Simulation summary

Si(001)/SiO₂ interface, Si dangling bond (backed by three Si, a model of the Pb1 centre) near the interface, 0.6 Å into the Si from interface 2, total charge 0, reaction: Si• + H2 → Si-H + H by LC-ωPBE (remark: one path at one site in one model; the products have a lower arrangement; the same calculation in HSE06 missed its lab check) -> reverse barrier 0.10 eV, reaction energy, ΔE 0.89 eV